DFT results

Formula  System  Functional  sum of Au atomic spin populations [electrons]  sum of C atomic spin populations [electrons]  sum of Si atomic spin populations [electrons]
diamond cubic Si  substitutional gold dopant neighboring a substitutional carbon dopant, q = 0, S = 1/2, approximate Cs symmetry  PBEsol on HSE06 geometries  0.15  0.02  0.83